formula & symmetry & case & method & remark & result \\
\hline
Sr2N & R-3m & crystal structure from r2SCAN & LAK + Boltzmann transport with a constant mean free path & not checked against measurements; without dispersion, so weakly bound layers or chains may lie too far apart & three-axis-averaged transverse orbital Δρ/ρ(0) at Bℓ = 100 T nm (ℓ the mean free path) 0.20 %; three-axis-averaged transverse orbital Δρ/ρ(0) at Bℓ = 1000 T nm (ℓ the mean free path) 16 %; orbital LMR at B × MFP = 100 T nm (mean of three axes) 0.17 %; orbital LMR at B × MFP = 1000 T nm (mean of three axes) 15 % \\
a-InGaZnO4 & - & Zn atom (bonded to 5 O at 2.03 to 2.35 Å), quenched structure 5, no defects & HSE06 on r2SCAN geometries & such values missed their lab check; a learned potential made the glass & C_Q(⁶⁷Zn) -7.6 MHz \\
the gas-phase addition MoO2F2 + HI → MoO(OH)F2I & - & - & transition-state theory with Eckart tunneling on PBE0-D3(BJ)//ωB97X-D3(BJ) & not checked against measurements; may be far slower at low pressure & log10 of the bimolecular rate constant in cm³/(molecule·s) at 100 °C (high-pressure limit) -19.6; log10 of the bimolecular rate constant in cm³/(molecule·s) at 200 °C (high-pressure limit) -18.3; log10 of the bimolecular rate constant in cm³/(molecule·s) at 300 °C (high-pressure limit) -17.4; log10 of the bimolecular rate constant in cm³/(molecule·s) at 400 °C (high-pressure limit) -16.8 \\
H-terminated Si(001)-(2×1) & - & band of the bend of GeH bonded to three Si (2 modes per cell) at the reacting site after the step H* + H* → H2(g) (with one atom from each of two neighbouring top atoms that aren't dimerised (SiH-H and GeH-H); each site atom also has an outer H), 2.4 nm² surface cell & PBEsol & the product may have lower forms & intensity-weighted average harmonic wavenumber 542 cm⁻¹ \\
otherwise hydrogen-terminated 4H-SiC(000-1) surface with steps one bilayer high & - & reaction C2H2(g) → C2H2* (addition to dangling bonds; one C atom bonds to each site) at two neighbouring atoms of a step's edge (bare Si and bare Si), 2.62 nm² supercell & transition-state theory on ωB97M-V//r2SCAN+rVV10 & r2SCAN+rVV10 missed its lab check on barriers; a spin crossing wasn't calculated; a structure isn't fully relaxed; its electronic state is in doubt & log10 of the reaction rate per free site in s⁻¹ from the gas at 1 Torr and 1100 °C 4.2; log10 of the reaction rate per free site in s⁻¹ from the gas at 1 Torr and 1350 °C 4.3; log10 of the reaction rate per free site in s⁻¹ from the gas at 1 Torr and 1600 °C 4.3; log10[k(1100 °C)/s⁻¹], starting from an intermediate 12.4; log10[k(1350 °C)/s⁻¹], starting from an intermediate 12.6; log10[k(1600 °C)/s⁻¹], starting from an intermediate 12.7 \\
shorted thin-film capacitor of wurtzite-structured Al0.67Sc0.33N(0001) with Nb-terminated NbN(111) as top and bottom electrodes & - & 8 cation layers thick, ordered alloy with minority cations in zigzag chains, rock-salt NbN strained to match the film, abrupt interfaces, single domain & TASK on r2SCAN+rVV10 geometries & not checked against measurements; the electrode is strained by up to 5.0% & internal electric field along the film normal (positive along the polarization) -3.7 MV/cm \\
the gas-phase reaction Ti(OMe)4(py) → Ti(OMe)4 + pyridine & - & py: pyridine & a collision-limit estimate on ωB97M(2)//PBE0-D3(BJ) & not checked against measurements & log10 of the upper-bound first-order rate constant (s⁻¹) in the high-pressure limit at 200 °C 12.7 \\
RuO(C2H5)F3* + H* → RuOF3* + C2H6* step on the (0001) surface of Ru & - & - & harmonic transition-state theory on RPBE//rev-vdW-DF2 & only an estimate, as no saddle converged & base-10 logarithm of the per-site forward rate constant in s⁻¹ at 200 °C and unit coverages 1.4; base-10 logarithm of the per-site forward rate constant in s⁻¹ at 300 °C and unit coverages 3.5; base-10 logarithm of the per-site forward rate constant in s⁻¹ at 400 °C and unit coverages 5.0; log10 k_b (s⁻¹ per site, unit coverages) at 300 °C -1.0 \\